* hydroxylated α-cristobalite SiO$_{2}$(101) (single silanols, 4.9 OH/nm²), reaction O-H* + SiCl4 + NH3 → O-SiCl3* + NH3·HCl (first ligand exchange), simulation cell of area 1.63 nm²: HSE06-D3(BJ)//r2SCAN+rVV10 (remark: not checked against measurements) co-adsorption energy of both molecules before reaction (negative if bound) -1.27 eV, reaction energy (from the separated reactants to the adsorbed products, before desorption) -2.22 eV